Simulation summary

When interstitial O in PtIn6Ge2O9 (Fm-3m) (in the growth that favours it most) is calculated with r²SCAN with HSE06 band edges, the E_f(q = -2, E_F = E_VBM) is 5.97 eV.
We ran r²SCAN with HSE06 band edges on a copper vacancy in ordered CuGa0.5Al0.5SeS (C2, #5) (site 2a at 0 0 0, in the growth that favours it most) and found that its E_f(q = 0, E_F = E_VBM) is 0.63 eV and its E_f(q = -1, E_F = E_VBM) is 0.73 eV.
We ran r²SCAN with HSE06 band edges on a platinum vacancy in Sn2PtFeTa2 (I-42d, #122) (in the growth that favours it most) (remark: further charges may be stable) and found that its E_f(q = +2, E_F = E_VBM) is 3.06 eV and its E_f(q = 0, E_F = E_VBM) is 2.62 eV.
When Dy vacancy in Cs3Tb2DyS6 (C2/m) (in the growth that favours it most) is calculated with r²SCAN+rVV10 with HSE06 band edges (remark: further charges may be stable), the E_f(q = +3, E_F = E_VBM) is 1.57 eV, the E_f(q = +2, E_F = E_VBM) is 2.14 eV, the E_f(q = +1, E_F = E_VBM) is 2.54 eV, the E_f(q = 0, E_F = E_VBM) is 4.04 eV, the E_f(q = -1, E_F = E_VBM) is 4.96 eV and the E_f(q = -2, E_F = E_VBM) is 6.13 eV.
We ran r²SCAN with HSE06 band edges on interstitial bromine in BaOHBr (Pnma, #62) (in the growth that favours it most) and found that its E_f(q = +1, E_F = E_VBM) is 0.69 eV, its E_f(q = 0, E_F = E_VBM) is 2.72 eV and its E_f(q = -1, E_F = E_VBM) is 4.98 eV.
When a silicon-for-gallium substitution in monoclinic Ga2O3 (site 4i at 0.09 0 0.29, in the growth that favours it most) is calculated with r²SCAN with HSE06 band edges, the E_f(q = +1, E_F = E_VBM) is -3.25 eV and the E_f(q = 0, E_F = E_VBM) is 0.90 eV.
When P on As's site in RbGe3As3 (Pnma) (site 4c at 0.12 0.25 0.42, in the growth that favours it most) is calculated with r²SCAN+rVV10 with HSE06 band edges, the E_f(q = 0, E_F = E_VBM) is 0.04 eV.
We ran r²SCAN with HSE06 band edges on C on P's site in GaAlP2 (I-42d) (in the growth that favours it most) and found that its E_f(q = 0, E_F = E_VBM) is 2.33 eV and its E_f(q = -1, E_F = E_VBM) is 2.41 eV.